- clean ruthenium (0001) surface, reaction AlMe2(OiPr) → AlMe(OiPr)* + Me* (AlMe2(OiPr) = isopropoxodimethylaluminium) at a full inhibitor layer of aniline (bound by aniline → C6H6N* + ½ H2; 1.9 per nm²), 1.57 nm² surface unit cell, gas-phase pressure of 10 Pa: transition-state theory on r2SCAN+rVV10 (remark: not checked against measurements; with estimated vibrations) k_B T² d ln k/dT for the reaction from the adsorbed state at 250 °C 0.63 eV, log10 of the forward prefactor in s⁻¹ at 250 °C, with the adsorbed state as the initial state 13.1, log10 of the surface reaction rate constant relative to the adsorbed state, k in s⁻¹, T = 250 °C 7.0, log10 of the rate constant of the reverse reaction in s⁻¹ at 250 °C 11.2, log10 of the forward rate per site in s⁻¹ at 250 °C, ignoring the reverse reaction 4.3